Calculated properties

crystal, space group, theory, result, measured
KNO3, R3m, r²SCAN, density ρ 2.22 g/cm³; energy above the convex hull of competing phases -142 meV/atom; cohesive energy (E_coh) 3.89 eV atom⁻¹, "KNO3 (Pnma): cohesive energy 1804.1 kJ/mol (298 K); KNO3 (α, Pnma): density 2.11 g/cm³ (289 K)"
PaNiIn, F-43m, HSE, theoretical bandgap 0.4 eV, -
CsHgBr3, Pm-3m, r²SCAN+rVV10, ΔEf -1.2 eV atom⁻¹, -
CHP, I4mm, r²SCAN+D4, lattice energy (E_latt) 24.4 kJ/mol; non-dispersion-corrected lattice energy 10.9 kJ/mol, -